CsGdSeS [P2/m, #10], 1/1 superlattice / PBEsol / volume 30 Å³/atom
BaBiN3 (barium bismuth nitride) [Pm-3m, #221] / PBEsol / density of states within about 0.4 eV of the Fermi level 1.011 states/eV per atom
CaCdGa3 [I-4m2] / HSE06 / theoretical band gap 0.0 eV
AgAl2S3Br [Cm, #8] / PBEsol (remark: doubtful) / hole mass (harmonic mean over directions) 1.294 m_e